Simulation summary

Within DFT (PBEsol), Fe12PdPt3 (space group No. 229) is found to have a heat of formation of -0.01 eV per atom. Within DFT (LDA), W substituting for Ga in zinc-blende GaAs (space group F-43m) (1 in 16) (remark: doubtful) is found to have a calculated maximum gap around the Fermi energy of 0.530 eV. In experiments on undoped GaAs (sphalerite, F-43m), the band gap is 1.43 eV (at Γ). The (11-20) surface of Ti2AgCu3 (space group P3m1) (4.0 Å film) was studied in hybrid DFT (HSE06), where its E_vac − EF equals 3.79 eV. ScBr2I (space group C2/m) was studied in r2SCAN+D3(BJ)-ATM+SOC (remark: doubtful: it includes the strain energy of another functional's geometry), where its heat of formation equals -2.01 eV per atom. Within DFT (r2SCAN), neutral Ni_{Si} in ScNi2Si (space group No. 194) (32-atom cell, chemical potentials of the pure elements) is found to have a formation enthalpy of 2.37 eV. Within DFT (r2SCAN), an InGaTe3(001) slab (space group No. 14) (d_slab = 11.0 Å) is found to have a VBM depth below vacuum of 5.34 eV. Ru3CoNiAl5 (space group No. 99) was studied in hybrid DFT (HSE06), where its calculated energy band gap equals 0.00 eV. Within r2SCAN+D3(BJ)-ATM, Al_{Ga} (site 3 of 7) in ordered In0.125Ga0.875Te0.375Se0.625 (space group No. 156) (substitution level 1/21) (remark: doubtful: it includes the strain energy of another functional's geometry) is found to have a substitution energy E_sub of -0.06 eV. Sr2VInAl2S8 (space group No. 111) was studied in DFT (PBEsol), where its heat of formation equals -1.27 eV per atom. Ru_{Rh} in Rh2Cu2Zn3 (space group No. 166) (25% Ru-doped) was studied in AM05, where its N(E) within ~0.4 eV of EF equals 0.622 states/eV per atom. Ta2Nb2Ru5Co (space group No. 8) was studied in hybrid DFT (HSE06) (remark: doubtful: it includes the strain energy of another functional's geometry), where its heat of formation equals -0.36 eV per atom. Within hybrid DFT (HSE06), neutral Vac_{Fe} (site 2 of 2) in MnFe6Ga (space group No. 187) (24-atom cell, chemical potentials of the pure elements) (remark: doubtful: it includes the strain energy of another functional's geometry) is found to have a formation enthalpy of 0.92 eV. Ba2CuWO6 (space group No. 139) was studied in PBEsol+U (remark: doubtful), where its maximum spin magnetic moment on a single atom equals 0.000 Bohr magnetons. Within rMS-RPBEl, the (001) surface of rock-salt ThC (space group Fm-3m) (13.2 Å film) (remark: doubtful: it includes the strain energy of another functional's geometry) is found to have an E_surf of 0.85 J m⁻². Pd_{Cu} in Nb5Cu4Si4 (space group No. 87) (substitution level 1/12) was studied in r2SCAN+SOC, where its substitution energy E_sub equals -0.40 eV. an Al3As2Sb(10-10) slab (space group No. 186) (d_slab = 7.1 Å) was studied in HLE16, where its electron affinity (EA) equals 4.45 eV.